When an isolated neutral Mg–Os atom pair (lowest state found, referenced to the free atoms) is calculated with scalar-relativistic PBE0 (remark: not checked against measurements; lacks spin-orbit coupling, which matters here), the interaction potential at an internuclear distance of 0.9 Å is 168.1 eV, the interaction potential at an internuclear distance of 1 Å is 106.8 eV, the interaction potential at an internuclear distance of 1.1 Å is 68.07 eV, the interaction potential at an internuclear distance of 1.2 Å is 43.86 eV, the interaction potential at an internuclear distance of 1.3 Å is 28.90 eV and the interaction potential at an internuclear distance of 1.4 Å is 19.46 eV.
We ran RPBE ΔSCF on r²SCAN+rVV10 geometries on an N atom (bonded to 2 C and Mg; one of 4 alike) of gaseous bis(N,N'-diisopropylacetamidinato)magnesium (Mg(iPr-amd)2) (in the isolated-molecule limit) (remark: its lab check passed, but lacked some of these elements) and found that its nitrogen 1s ionisation energy referred to the vacuum level and calibrated against one measured line is 402.52 eV and its nitrogen 1s core-electron binding energy shift (ΔCEBE) from N bonded to 3 H in gaseous NH$_3$ is -3.00 eV.
We ran r²SCAN-D4//ωB97X-D3(BJ) on the gas-phase dissociation PtHMe3 → PtMe3 + H (remark: not checked against measurements) and found that its BDE at 0 K is 2.29 eV.
When Ce-alloyed polar Pca2₁ Hf$_{0.25}$Zr$_{0.75}$O$_2$ with Ce on 6.25% of cation sites (unstressed, one Zr$_{23}$Hf$_7$Ce$_2$O$_{64}$ SQS, +P to −P along the lowest unconstrained path located, 32 f.u. switched) is calculated with r²SCAN (remark: not checked against measurements; its saddle is one of uniform reversal), the polarization switching barrier is 38.6 meV per formula unit.
When the gas-phase dissociation ZrCpF3 → ZrCpF2 + F is calculated with B2GP-PLYP-D3(BJ)//ωB97X-D3(BJ) (remark: not checked against measurements), the BDE at 0 K is 6.44 eV.
When the gas-phase dissociative ionization e⁻ + VO(OH)3 → VO(OH)2⁺ + OH + 2 e⁻ is calculated with CCSD(T)//ωB97X-D3(BJ) (remark: not checked against measurements; some of this molecule's thresholds have a large triples correction), the 0 K thermochemical threshold energy is 12.90 eV.
We ran ωB97X-D3(BJ) on gaseous MoS3 (name: molybdenum trisulfide) and found that its harmonic wave number ν̃ of vibration 1 of 6 in order of increasing energy is 167 1/cm, its harmonic wave number ν̃ of vibration 2 of 6 in order of increasing energy is 195 1/cm, its harmonic wave number ν̃ of vibration 3 of 6 in order of increasing energy is 195 1/cm, its harmonic wave number ν̃ of vibration 4 of 6 in order of increasing energy is 586 1/cm, its harmonic wave number ν̃ of vibration 5 of 6 in order of increasing energy is 593 1/cm and its harmonic wave number ν̃ of vibration 6 of 6 in order of increasing energy is 593 1/cm.
We ran r²SCAN ΔSCF on r²SCAN+rVV10 geometries on an N atom (in a molecule with no bond to the surface; bonded to 3 H; accepting an H bond from O, donating an H bond to O) of intact adsorbed NH3 on α-cristobalite SiO$_2$(101) with 4.9 Q³ silanols/nm² (adsorbed at a surface density of 0.61 × 10¹⁴ per cm²) (remark: not checked against measurements) and found that its nitrogen 1s core-electron binding energy shift (ΔCEBE) from N bonded to 3 H in gaseous NH$_3$ is 0.32 eV, its N 1s CLS in the initial-state approximation, relative to N bonded to 3 H in an isolated NH$_3$ molecule is 1.41 eV and its final-state relaxation contribution to the N 1s chemical shift from nitrogen bonded to 3 hydrogen atoms in the free NH$_3$ molecule is -1.09 eV.